Simulation summary

Compound & Space group & Functional & Result \\
\hline
TaSe₄Cl₆ & P1̄, triclinic & r2SCAN+rVV10 & Ta 5d orbital occupancy per atom 3.2; Se 4p orbital occupancy per atom 3.8; Se 4p-band center vs. VBM (occupied states) -3.93 eV; Cl 3p orbital occupancy per atom 5.3; Cl 3p-band center vs. VBM (occupied states) -3.86 eV \\
RbMn₃O₈ & C2/m, monoclinic & r2SCAN+U & Rb 4p orbital occupancy per atom 6.0; Rb 4p-band center vs. VBM (occupied states) -9.15 eV; Mn 3d orbital occupancy per atom 4.8; Mn 3d-band center vs. VBM (occupied states) -4.76 eV; O 2p orbital occupancy per atom 4.8; O 2p-band center vs. VBM (occupied states) -3.48 eV \\
MnPd₇Te₂ & I4/mmm, tetragonal & r2SCAN & Mn 3d orbital occupancy per atom 5.4; centroid of the occupied Mn 3d PDOS (EF = 0) -2.95 eV; Pd 4d orbital occupancy per atom 9.3; centroid of the occupied Pd 4d PDOS (EF = 0) -2.95 eV; Te 5s orbital occupancy per atom 1.7; centroid of the occupied Te 5s PDOS (EF = 0) -12.70 eV \\
La₃Tc₂O₁₀ & C2/m, monoclinic & r2SCAN & O 2p orbital occupancy per atom 4.7; O 2p-band center vs. VBM (occupied states) -3.46 eV \\
Y₃RhIr₂In₃ & P6̄2m, hexagonal & r2SCAN & In 5s orbital occupancy per atom 1.1; centroid of the occupied In 5s PDOS (EF = 0) -6.09 eV; In 5p orbital occupancy per atom 2.1; centroid of the occupied In 5p PDOS (EF = 0) -2.81 eV \\
Cs₃Ac(AsO₄)₂ & P3̄m1, trigonal & r2SCAN & Cs 5p orbital occupancy per atom 5.9; Cs 5p-band center vs. VBM (occupied states) -6.55 eV; Ac 6d orbital occupancy per atom 1.2; Ac 6d-band center vs. VBM (occupied states) -2.95 eV; Ac 5f orbital occupancy per atom 0.5; Ac 5f-band center vs. VBM (occupied states) -2.14 eV \\
KHgF & P4/nmm, tetragonal & r2SCAN+rVV10 & K 3p orbital occupancy per atom 6.0; K 3p-band center vs. VBM (occupied states) -11.94 eV; Hg 5d orbital occupancy per atom 10; Hg 5d-band center vs. VBM (occupied states) -5.73 eV; F 2p orbital occupancy per atom 5.8; F 2p-band center vs. VBM (occupied states) -2.58 eV \\
Sr₂ScAu₃Sn₄ & P4̄m2, tetragonal & r2SCAN & Sn 5p orbital occupancy per atom 3.3; centroid of the occupied Sn 5p PDOS (EF = 0) -2.57 eV \\
SrPbHg₂F₈ & I4̄m2, tetragonal & r2SCAN & Pb 6s orbital occupancy per atom 1.9; Pb 6s-band center vs. VBM (occupied states) -4.24 eV; Pb 6p orbital occupancy per atom 0.7; Pb 6p-band center vs. VBM (occupied states) -3.35 eV; Hg 5d orbital occupancy per atom 9.9; Hg 5d-band center vs. VBM (occupied states) -4.27 eV \\
Lu2Mo4O15 & P21/c & r2SCAN & Lu 5d orbital occupancy per atom 1.1; Lu 5d-band center vs. VBM (occupied states) -2.75 eV; Lu 4f orbital occupancy per atom 14; Lu 4f-band center vs. VBM (occupied states) -1.37 eV; Mo 4d orbital occupancy per atom 3.4; Mo 4d-band center vs. VBM (occupied states) -3.63 eV \\
K₃ZnNi₂F₉ & P4/mmm, tetragonal & r2SCAN+U & K 3p orbital occupancy per atom 6.0; K 3p-band center vs. VBM (occupied states) -10.79 eV; Zn 3d orbital occupancy per atom 10; Zn 3d-band center vs. VBM (occupied states) -3.36 eV; Ni 3d orbital occupancy per atom 8.1; Ni 3d-band center vs. VBM (occupied states) -1.82 eV \\
Mn₃Ni & Pmmn, orthorhombic & r2SCAN & Mn 3d orbital occupancy per atom 5.6; centroid of the occupied Mn 3d PDOS (EF = 0) -3.30 eV; Ni 3d orbital occupancy per atom 8.9; centroid of the occupied Ni 3d PDOS (EF = 0) -2.14 eV \\
Hf₂RhGe₂ & P4/mbm, tetragonal & r2SCAN & Ge 4p orbital occupancy per atom 2.9; centroid of the occupied Ge 4p PDOS (EF = 0) -4.19 eV \\
barium metal & Cmcm, orthorhombic & r2SCAN & Ba 5p orbital occupancy per atom 6.0; centroid of the occupied Ba 5p PDOS (EF = 0) -14.73 eV \\
Ba2Au7Ga2 & C2/m & r2SCAN & Ba 5p orbital occupancy per atom 6.0; centroid of the occupied Ba 5p PDOS (EF = 0) -13.93 eV; Au 5d orbital occupancy per atom 9.7; centroid of the occupied Au 5d PDOS (EF = 0) -4.47 eV; Ga 4s orbital occupancy per atom 1.4; centroid of the occupied Ga 4s PDOS (EF = 0) -6.74 eV \\
Ba₂NdIrO₆ & Fm3̄m, cubic & r2SCAN & O 2p orbital occupancy per atom 5.0; centroid of the occupied O 2p PDOS (EF = 0) -3.55 eV \\
Zr₅Mn₄Ga & Pmmm, orthorhombic & r2SCAN & Ga 4p orbital occupancy per atom 2.4; centroid of the occupied Ga 4p PDOS (EF = 0) -2.46 eV \\
Ba₂Mg₄Sn₃Bi & P4̄m2, tetragonal & r2SCAN & Bi 6s orbital occupancy per atom 1.9; centroid of the occupied Bi 6s PDOS (EF = 0) -11.24 eV; Bi 6p orbital occupancy per atom 4.2; centroid of the occupied Bi 6p PDOS (EF = 0) -2.81 eV \\
Zr4Ru2Rh & R-3m & r2SCAN & Zr 4d orbital occupancy per atom 2.9; centroid of the occupied Zr 4d PDOS (EF = 0) -2.44 eV; Ru 4d orbital occupancy per atom 7.4; centroid of the occupied Ru 4d PDOS (EF = 0) -2.65 eV; Rh 4d orbital occupancy per atom 8.3; centroid of the occupied Rh 4d PDOS (EF = 0) -3.23 eV \\
Sr₂Rh₄InSb₃ & P4̄m2, tetragonal & r2SCAN & Rh 4d orbital occupancy per atom 8.6; centroid of the occupied Rh 4d PDOS (EF = 0) -2.44 eV; In 5s orbital occupancy per atom 1.3; centroid of the occupied In 5s PDOS (EF = 0) -5.96 eV; In 5p orbital occupancy per atom 2.1; centroid of the occupied In 5p PDOS (EF = 0) -3.10 eV \\
HfNiIrGa & I4̄m2, tetragonal & r2SCAN & Ga 4s orbital occupancy per atom 1.1; centroid of the occupied Ga 4s PDOS (EF = 0) -7.78 eV; Ga 4p orbital occupancy per atom 2.5; centroid of the occupied Ga 4p PDOS (EF = 0) -4.01 eV \\
La₂TiTaN₅ & Cmc2₁, orthorhombic & r2SCAN & Ta 5d orbital occupancy per atom 2.7; Ta 5d-band center vs. VBM (occupied states) -3.42 eV; N 2p orbital occupancy per atom 4.0; N 2p-band center vs. VBM (occupied states) -2.39 eV \\
Zr5InSb3 & P63/mcm & r2SCAN & Sb 5s orbital occupancy per atom 1.5; centroid of the occupied Sb 5s PDOS (EF = 0) -10.41 eV; Sb 5p orbital occupancy per atom 3.5; centroid of the occupied Sb 5p PDOS (EF = 0) -3.83 eV \\
BaCrTe3 & Pbcm & r2SCAN+rVV10 & Ba 5p orbital occupancy per atom 6.0; centroid of the occupied Ba 5p PDOS (EF = 0) -13.67 eV; Cr 3d orbital occupancy per atom 4.9; centroid of the occupied Cr 3d PDOS (EF = 0) -2.37 eV; Te 5s orbital occupancy per atom 1.8; centroid of the occupied Te 5s PDOS (EF = 0) -11.17 eV \\